| compound | space group | method | result |
|---|---|---|---|
| orthorhombic Ac2 In1 O7 Sb1 | Imma, orthorhombic | DFT-r2SCAN | mean Bader charge (In) 1.98 e; mean Bader charge (Ac) 2.29 e; mean Bader charge (Sb) 3.01 e; mean Bader charge (O) -1.37 e |
| tetragonal CoPd2Pt intermetallic | P4mm, tetragonal | DFT-r2SCAN | mean Bader charge (Co) 0.57 e; mean Bader charge (Pd) -0.10 e; mean Bader charge (Pt) -0.37 e |
| monoclinic HfTi4Ru intermetallic | C2/m, monoclinic | DFT-r2SCAN | mean Bader charge (Hf) 0.56 e; mean Bader charge (Ti) 0.54 e; mean Bader charge (Ru) -2.73 e |
| tetragonal ordered ZnGa0.5Al4.5 | P4/mmm, tetragonal | DFT-r2SCAN | mean Bader charge (Zn) -0.64 e; mean Bader charge (Ga) -0.92 e; mean Bader charge (Al) 0.24 e |
| monoclinic gadolinium silver bromide (GdAg3Br6) | C2, monoclinic | r2SCAN+rVV10 | mean Bader charge (Ag) 0.52 e; mean Bader charge (Gd) 2.01 e; mean Bader charge (Br) -0.60 e |
| orthorhombic yttrium gold sulfide (Y7Au2S2) | Imm2, orthorhombic | DFT-r2SCAN | mean Bader charge (Y) 1.34 e; mean Bader charge (Au) -2.83 e; mean Bader charge (S) -1.72 e |
| Ta2PtSe6 | C2/m | r2SCAN+rVV10 | mean Bader charge (Pt) 0.19 e; mean Bader charge (Ta) 1.69 e; mean Bader charge (Se) -0.60 e |
| trigonal gallium chromium oxide (Ga2Cr4O9) | P-3c1, trigonal | r2SCAN+U | mean Bader charge (Ga) 2.00 e; mean Bader charge (Cr) 1.87 e; mean Bader charge (O) -1.28 e |
| TiTaAl | Pnma | DFT-r2SCAN | mean Bader charge (Ti) 1.03 e; mean Bader charge (Ta) -0.78 e; mean Bader charge (Al) -0.25 e |
| orthorhombic bismuth tin telluride (BiSn2Te4) | Fdd2, orthorhombic | r2SCAN+rVV10 | mean Bader charge (Bi) 0.78 e; mean Bader charge (Sn) 0.74 e; mean Bader charge (Te) -0.56 e |
| monoclinic Ti2Pd6Au intermetallic | C2/m, monoclinic | DFT-r2SCAN | mean Bader charge (Ti) 1.58 e; mean Bader charge (Pd) -0.42 e; mean Bader charge (Au) -0.61 e |
| NASICON-type KSn2(PO4)3 | - | DFT-r2SCAN | mean Bader charge (K) 0.90 e; mean Bader charge (Sn) 2.77 e; mean Bader charge (P) 3.91 e; mean Bader charge (O) -1.51 e |